Experiment gives KNbO3 (Amm2) an electronic permittivity of 4.69 and a refractive index of 2.3. Experiment gives KNbO3 (orthorhombic, Amm2) a size of the birefringence of 0.1789 (single crystal, at 532 nm). BLYP gives rhombohedral KNbO3 (R3m) a relative permittivity εr (electronic contribution, averaged over directions) of 5.318, an isotropically averaged refractive index n(λ → ∞) of 2.306 and a birefringence (ne − no) of -0.114.

SCAN gives YAsO3 (R3m) a formation energy of -2.67 eV/atom.

DFT-LDA gives Zr2TiRh3 (P4/mmm) a formation energy of -0.76 eV/atom.

In the lab, CdS0.8Te0.2 (alloy, wurtzite, P63mc) shows an optical gap of 2.0 eV (film, direct allowed transition, optical transmission). GW (G₀W₀@r2SCAN) gives ordered CdS0.8Te0.2 (P3m1) (lattice parameters set to Hg5S4Te values) a theoretical direct band gap of 0.577 eV.